Computed values

At the DFT-r2SCAN level, trigonal BaCd$_2$P$_2$ in #164 (ε$_{biax}$ = +1.5% in the (11$\bar{2}$0) plane) shows an out-of-plane strain ε$_⊥$ for the (11$\bar{2}$0) orientation of -0.836 %.
According to DFT-r2SCAN, trigonal CV$_2$ in #164 (ε$_{biax}$ = -2% in the (11$\bar{2}$0) plane) has an out-of-plane strain ε$_⊥$ for the (11$\bar{2}$0) orientation of 1.152 %.